Simulation summary

- RhCo3Ni2Al6 (space group I4/mmm, no. 139): GGA-PBEsol C13 169.6 GPa, C33 214.5 GPa, C44 134.3 GPa, maximum spin magnetic moment on a single atom 0.282 μB, polycrystalline Poisson's ratio ν (Hill average) 0.319, polycrystalline P-wave velocity 6.643 km/s
- COSe (space group R3m, no. 160), constrained to the COS lattice: DFT-LDA C13 7.35 GPa, C33 110.8 GPa, C44 6.34 GPa, polycrystalline Poisson's ratio ν (Hill average) 0.295
- CsLiZnTe2 (space group I-4m2, no. 119): r2SCAN meta-GGA C13 13.37 GPa, C33 33.33 GPa, C44 14.29 GPa, polycrystalline Poisson's ratio ν (Hill average) 0.232, polycrystalline P-wave velocity 2.948 km/s, transverse wave speed c_T in a polycrystalline solid 1.740 km/s
- MgZnMo2N4 (space group P-3m1, no. 164): GGA-PBEsol C13 96.15 GPa, C33 593.7 GPa, C44 62.25 GPa, polycrystalline Poisson's ratio ν (Hill average) 0.292, polycrystalline P-wave velocity 7.759 km/s, transverse wave speed c_T in a polycrystalline solid 4.205 km/s
- CdLi2SiTe4 (space group I-42m, no. 121): r2SCAN meta-GGA C13 21.80 GPa, C33 36.64 GPa, C44 13.17 GPa, polycrystalline Poisson's ratio ν (Hill average) 0.315, polycrystalline P-wave velocity 3.198 km/s, transverse wave speed c_T in a polycrystalline solid 1.662 km/s
- TaMoCo8Al2 (space group P3m1, no. 156): GGA-PBEsol C13 152.2 GPa, C33 406.6 GPa, C44 64.80 GPa, maximum spin magnetic moment on a single atom 0.737 μB, polycrystalline Poisson's ratio ν (Hill average) 0.327, polycrystalline P-wave velocity 6.220 km/s
- NiAs-type ScTe: r²SCAN+rVV10 C13 61.25 GPa, C33 117.0 GPa, C44 65.46 GPa, polycrystalline Poisson's ratio ν (Hill average) 0.264, polycrystalline P-wave velocity 4.644 km/s, transverse wave speed c_T in a polycrystalline solid 2.631 km/s
- bct Sn (space group I4/mmm, no. 139): DFT-LDA C13 53.30 GPa, C33 75.89 GPa, C44 10.39 GPa, polycrystalline Poisson's ratio ν (Hill average) 0.404, polycrystalline P-wave velocity 3.066 km/s, transverse wave speed c_T in a polycrystalline solid 1.233 km/s; vs experiment: Sn (I41/amd): transverse speed of sound 1.67 km/s (293 K, isotropic solid); Sn (phase not stated): longitudinal speed of sound 3.32 km/s (bulk (plate) velocity); Sn (tetragonal, I41/amd): Poisson's ratio 0.33 (298 K)
- LiAgIn2Se4 (space group I-4, no. 82): HISS C13 36.89 GPa, C33 56.83 GPa, C44 23.57 GPa, polycrystalline Poisson's ratio ν (Hill average) 0.331, polycrystalline P-wave velocity 3.538 km/s, transverse wave speed c_T in a polycrystalline solid 1.779 km/s
- Fe2AgMg3 (space group P4/mmm, no. 123): GGA-PBEsol C13 64.56 GPa, C33 112.8 GPa, C44 67.89 GPa, maximum spin magnetic moment on a single atom 2.414 μB, polycrystalline Poisson's ratio ν (Hill average) 0.267, polycrystalline P-wave velocity 5.248 km/s
- BeMg3S4 (space group I-42m, no. 121): GGA-PBEsol C13 56.84 GPa, C33 82.98 GPa, C44 34.89 GPa, polycrystalline Poisson's ratio ν (Hill average) 0.336, polycrystalline P-wave velocity 6.767 km/s, transverse wave speed c_T in a polycrystalline solid 3.366 km/s
- UPtP2 (space group P4/nmm, no. 129): GGA-PBEsol C13 105.0 GPa, C33 228.6 GPa, C44 51.95 GPa, maximum spin magnetic moment on a single atom 0.597 μB, polycrystalline Poisson's ratio ν (Hill average) 0.347